Computed values

I2* on Si-terminated t-MoSi₂(112) by RPBE//rev-vdW-DF2 (remark: the same calculation in rev-vdW-DF2 missed its lab check on binding energies) -> Gibbs free energy change on adsorption (harmonic) at 200 °C and 10 Pa 0.37 eV, Gibbs free energy change on adsorption (harmonic) at 300 °C and 10 Pa 0.60 eV, Gibbs free energy change on adsorption (harmonic) at 400 °C and 10 Pa 0.82 eV
zinc-blende gallium arsenide, As self-interstitial, ground-state configuration in each charge state by HSE -> (+/0) level relative to the valence band maximum 0.92 eV, d(ET − EV)/dp, +1/0 level -24 meV/GPa, pressure coefficient of the depth of the (+1/0) charge transition level below the conduction band edge 141 meV/GPa